First-principles data

formula & symmetry & case & method & remark & effective mass of electrons [m_e] \\
\hline
W₃MoSe₇Te & Cm & strained +3.38% in shear between [001] and [010] & PBE & doubtful & 0.60 \\